{"compound": "diindium pentatelluride (In2Te5)", "space_group": "I4/m", "system": "-1.5% biaxial strain in the (001) plane", "method": "HSE06", "computed band gap [eV]": 1.57}
{"compound": "AgCuGe2La", "space_group": "I-4m2", "method": "optB88-vdW", "computed band gap [eV]": 0.00}
{"compound": "Mn2Co3Al", "space_group": "Cmmm", "system": "+2.25% biaxial strain in the (100) plane, other dimensions held", "method": "r²SCAN", "density of states within about 0.2 eV of the Fermi level [states/eV per atom]": 0.520, "spin polarisation near the Fermi level [%]": 34.43, "largest spin moment on one atom [μB]": 3.118, "energy relative to the unstrained cell [meV/atom]": 16.41, "mean in-plane stress, positive in tension [GPa]": 9.472}
{"compound": "K3NbS4", "space_group": "I-43m", "system": "on the lattice of Tl3NbS4", "method": "r²SCAN", "mean distance to the nearest neighbour [Å]": 2.615, "mean distance from the K site to its 4 nearest neighbours [Å]": 3.157}